Calculated properties

formula, symmetry, case, theory, remark, result, measured
Rb4KI5, Immm, "neutral K-on-Rb antisite (site 2 of 2), 30-atom cell", WC, -, theoretical widest gap near the Fermi level 3.867 eV; theoretical gap between filled and empty levels 3.867 eV, -
grossite (CaAl4O7), -, "germanium-on-oxygen substitution (Ge(O)) (site 1 of 4), 1 in 28", DD-r²SCANH, -, theoretical widest gap near the Fermi level 4.312 eV; theoretical gap between filled and empty levels 4.312 eV, -
CdHg2Zn3Se6, "Pmm2, no. 25", -, DFT-HSE06, -, theoretical widest gap near the Fermi level 1.135 eV; theoretical gap between filled and empty levels 1.135 eV, -
BaNiO3, "P63mc, no. 186", "iridium-on-nickel substitution (Ir(Ni)), 1 in 6", GAM, doubtful, theoretical widest gap near the Fermi level 0.277 eV, -
Nb2Ir2GaBi, "Fdd2, no. 43", "osmium-on-iridium substitution (Os(Ir)), 1 in 8", DFT-HSE06, -, theoretical widest gap near the Fermi level 0.851 eV; theoretical gap between filled and empty levels 0.000 eV, -
SnBi11Se9O12, Amm2, -, DFT-HSE06, -, theoretical widest gap near the Fermi level 1.263 eV; theoretical gap between filled and empty levels 0.000 eV, -
GeCu2O4, "C2/c, no. 15", "gold-on-copper substitution (Au(Cu)), 1 in 8", DFT-r2SCAN, "doubtful: the moment doesn't fit the electron count, so bands are partly filled on this k-mesh", theoretical widest gap near the Fermi level 0.679 eV; theoretical gap between filled and empty levels 0.000 eV, -
Li2ThTl2S4, "C2/m, no. 12", -, DFT-HSE06, -, theoretical widest gap near the Fermi level 2.629 eV; theoretical gap between filled and empty levels 2.629 eV, -
cubic SrTiO3, "Pm-3m, no. 221", "selenium-on-oxygen substitution (Se(O)), 1 in 24", DFT-HSE06, doubtful: the cell's symmetry or starting geometry may have kept it from a lower structure, theoretical widest gap near the Fermi level 2.462 eV; theoretical gap between filled and empty levels 2.462 eV, "undoped SrTiO3 (cubic perovskite, Pm-3m): band gap 3.3 eV (indirect, approximate)"
Al5NP4, I-4, "neutral P-on-Al antisite (next to 4 P), 30-atom cell", TPSS, -, theoretical widest gap near the Fermi level 1.474 eV; theoretical gap between filled and empty levels 0.000 eV, -
MgBi2O6, "P42/mnm, no. 136", "tantalum-on-bismuth substitution (Ta(Bi)), 1 in 8", SCAN0, -, theoretical widest gap near the Fermi level 2.268 eV; theoretical gap between filled and empty levels 2.268 eV, "undoped MgBi2O6 (trirutile, P42/mnm): band gap 1.61 eV"
chalcopyrite AgInS2, "I-42d, no. 122", "chromium-on-silver substitution (Cr(Ag)), 1 in 8", DFT-r2SCAN, -, theoretical widest gap near the Fermi level 0.494 eV; theoretical gap between filled and empty levels 0.000 eV, "undoped AgInS2 (tetragonal chalcopyrite, I-42d): band gap 1.87 eV"
Al6Ge5, "R-3c, no. 167", "lead-on-germanium substitution (Pb(Ge)) (6-fold site), 1 in 20", DFT-HSE06, -, theoretical widest gap near the Fermi level 0.647 eV; theoretical gap between filled and empty levels 0.647 eV, -
cubic BAs, -, "lithium-on-boron substitution (Li(B)), 1 in 27", DFT (LDA), -, theoretical widest gap near the Fermi level 0.835 eV; theoretical gap between filled and empty levels 0.000 eV, "undoped BAs (zincblende, F-43m): band gap 1.82 eV"
In2AlAs3, "P21, no. 4", "neutral arsenic interstitial (As(i)), 48-atom cell", DFT-HSE06, -, theoretical widest gap near the Fermi level 1.062 eV; theoretical gap between filled and empty levels 0.000 eV, -
chalcopyrite CdSnP2, -, "chlorine-on-phosphorus substitution (Cl(P)), 1 in 16", HISS, -, theoretical widest gap near the Fermi level 1.252 eV; theoretical gap between filled and empty levels 1.252 eV, undoped CdSnP2 (I-42d): band gap 1.14 eV
W3MoS4Te4, -, sheet, HISS, -, theoretical widest gap near the Fermi level 1.925 eV; theoretical gap between filled and empty levels 1.925 eV, -
CaAg2O4, "I41/a, no. 88", "palladium-on-silver substitution (Pd(Ag)), 1 in 8", DD-RSH-CAM, -, theoretical widest gap near the Fermi level 2.718 eV; theoretical gap between filled and empty levels 2.718 eV; net spin moment of the cell 1 μB; largest spin moment on one atom 0.545 μB, -
HfS3, "P21/m, no. 11", "cerium-on-hafnium substitution (Ce(Hf)), 1 in 12", r²SCAN+D3(BJ)-ATM, -, theoretical widest gap near the Fermi level 1.192 eV; theoretical gap between filled and empty levels 1.192 eV, "undoped HfS3 (ZrSe3 type, P21/m): optical gap 1.95 eV (diffuse reflectance spectroscopy)"
Ga6AlAs7, "R3, no. 146", "neutral antisite gallium on the arsenic sublattice (Ga(As)) (site 3 of 3), 42-atom cell", DFT-PBEsol, -, theoretical widest gap near the Fermi level 0.353 eV; theoretical gap between filled and empty levels 0.000 eV, -
Na2Li2NpO5, "Cm, no. 8", -, DD-RSH-CAM, doubtful, theoretical widest gap near the Fermi level 5.869 eV, -
In2AlAsSb2, "P3m1, no. 156", -, DFT-HSE06, -, theoretical widest gap near the Fermi level 0.369 eV; theoretical gap between filled and empty levels 0.369 eV, -
AsS2, "P21, no. 4", "nickel-on-sulfur substitution (Ni(S)) (site 4 of 8), 1 in 16", SCAN+rVV10, -, theoretical widest gap near the Fermi level 1.173 eV; theoretical gap between filled and empty levels 1.173 eV, -
CdAlSbTe, "R3m, no. 160", "silver-on-cadmium substitution (Ag(Cd)), 1 in 7", DFT-HSE06, -, theoretical widest gap near the Fermi level 1.607 eV; theoretical gap between filled and empty levels 0.000 eV, -